First-principles data

Sc8Au6InSn (C2/m) by r²SCAN → mean In–neighbor distance (14 nearest neighbors) 3.136 Å, mean Sn–neighbor distance (14 nearest neighbors) 3.233 Å